First-principles data

the gas-phase dissociative ionization e⁻ + La(iPr-fmd) → La + iPr-fmd⁺ (rearranged) + 2 e⁻, iPr-fmd: N,N'-diisopropylformamidinato by B2GP-PLYP-D3(BJ)//ωB97X-D3(BJ) (remark: not checked against measurements; a ground state's spin is unsure; spin-contaminated; an atom's spin-orbit lowering may be too small) → 0 K thermochemical limit for the reaction 10.23 eV
Cu₃Ge (copper germanide) in Pmmn, [100](010) slip, 2.08 Å separation of the atomic planes across the slip cut, lattice constants a > c > b by DFT-r2SCAN (remark: not checked against measurements) → unstable stacking energy, atoms relaxed laterally as well as along the fault normal 444 mJ/m², fractional slip displacement at the energy maximum, with lateral as well as normal relaxation 0.38
α-silicon nitride, P dopant on a N site, at the 6c position, 3 × Si at ⟨d⟩ = 1.73 Å by DD-RSH-CAM (remark: a charge may not be stable; the carriers may be the host's own) → transition level ε(2−/4−) measured from the VBM 7.14 eV, transition level ε(2−/4−) measured down from the CBM 0.11 eV
amorphous TiO2 with 4.1 OH per nm², MoO2Cl2 adsorbed on a full inhibitor layer of (dimethylamino)trimethylsilane (bound by SiMe3(NMe2) + H* → SiC3H9* + C2H7N; 3.4 per nm²), 1.46 nm² cell by transition-state theory on HSE06-D3(BJ)//r2SCAN+rVV10 (remark: not checked against measurements; one patch of a glass that a learned potential made; with estimated vibrations) → log10 of the molecular desorption rate constant in s⁻¹ at 250 °C 11.9, log10 of the molecular desorption rate constant in s⁻¹ at 400 °C 12.9
a 5-atom Ti cluster on Ta(110), lowest flat-lying form by r2SCAN+rVV10 → minimum intra-cluster Ti-Ti bond length 2.80 Å, shortest distance to a surface Ta atom 2.59 Å, cluster net charge from Bader analysis 2.26 e, cluster-projected net spin moment, Hirshfeld scheme 3.6 μ_B, cluster–substrate binding energy excluding the relaxation of the detached cluster (positive = bound) 17.94 eV
GaAs in F-43m, in shear on (001) along [100], other stresses relaxed by DFT-r2SCAN → lowest phonon frequency at 28% shear strain (small-supercell wavevectors, translational modes excluded, negative if imaginary) 1.79 THz
ZnTe in F-43m, Sn on Te's site by DD-RSH-CAM → d_min(Sn–Zn), q = -1 2.53 Å, off-center displacement of Sn (charge state -1) 0.07 Å, d_min(Sn–Zn), q = -2 2.50 Å, off-center displacement of Sn (charge state -2) 0.05 Å
amorphous InGaZnO4 of low density (5.24 g/cm³), O atom (of a hydroxyl; neighbours In at 2.14 Å (which has 6 O), In at 2.17 Å (5 O); H at 0.967 Å; 0.97 Å from the defect) at interstitial H (charge +1; as a hydroxyl; nearest metals In at 2.6 Å, In at 2.7 Å, Ga at 3.0 Å, Ga at 3.1 Å and Zn at 3.1 Å), 1 eV broadening, energy scale calibrated to ZnO's measured peak by LAK with a full core hole on r2SCAN geometries (remark: such values missed their lab check; a learned potential made the glass) → oxygen K-edge photoabsorption onset (defined by σ reaching 0.25 Mb) 532.75 eV, normalized first moment of the O K-edge XAS spectrum over 528–548 eV 538.97 eV, E_peak (O K-edge XAS, peak 1 of 4) 534.6 eV, energy of the 2nd of 4 peaks in the O K-edge XANES 538.5 eV, E_peak (O K-edge absorption, peak 3 of 4) 541.0 eV, E_peak (O K-edge XAS, peak 4 of 4) 547.2 eV
gas-phase dissociation BMe(NMe3)⁺ → B(NMe3)⁺ + CH3 by ωB97M-V//ωB97X-D3(BJ) (remark: not checked against measurements) → 0 K dissociation energy 3.40 eV
reaction Al(iPr-amd)(C2H5)* → Al(iPr-amd)* + C2H5* on Al/Co-terminated CoAl(110), iPr-amd: N,N'-diisopropylacetamidinate by rev-vdW-DF2 → length of the breaking Al-C bond in the transition state 3.37 Å, magnitude of the imaginary frequency at the transition state in the rigid-slab approximation 56 cm⁻¹, net Bader charge of the adsorbate at the transition state 0.50 e, zero-point energy correction to the forward activation energy -0.04 eV
gas-phase reaction MoOBr3 + NH3 → MoOBr2(NH2) + HBr by PBE0-D3(BJ) (remark: not checked against measurements) → ΔH(298 K) of reaction 46.4 kJ mol⁻¹, reaction entropy at 298 K and 1 bar -6 J/(mol K)
one lithium atom on free-standing monolayer 1H-WSe₂ with one tungsten vacancy by rev-vdW-DF2 on r2SCAN+rVV10 geometries (remark: not checked against measurements; leaving the opening costs more) → cross-layer diffusion barrier from the global-minimum site 0.94 eV